DFT results

At the r2SCAN level, nitrogen on the oxygen site near the interface of a-Al2O3 on a-InGaZn4O7 (6.4 angstroms inside the InGaZn4O7 (amorphous) from interface 1) (remark: one site in one model; the glass itself may hold the carrier; includes a wider rearrangement of the stack; the same calculation in HSE06 missed its lab check) shows a (+3/+2) charge transition level above the VBM of amorphous InGaZn4O7 of 0.42 eV, a (+2/+1) charge transition level above the VBM of amorphous InGaZn4O7 of 0.59 eV, a (+2/-1) charge transition level above the VBM of amorphous InGaZn4O7 of 0.55 eV and a (+1/-1) charge transition level above the VBM of amorphous InGaZn4O7 of 0.54 eV.

According to TASK, an O vacancy with added N near the interface of amorphous HfO2 on amorphous InGaZn4O7 (0.2 Å into the amorphous HfO2 from interface 1) (remark: one site in one model; a metastable level in HSE06; the glass itself may hold the carrier; includes a wider rearrangement of the stack; the same calculation in HSE06 missed its lab check) has a (+2/+1) charge transition level above the VBM of amorphous InGaZn4O7 of 1.41 eV and a (+1/0) charge transition level above the VBM of amorphous InGaZn4O7 of 0.85 eV.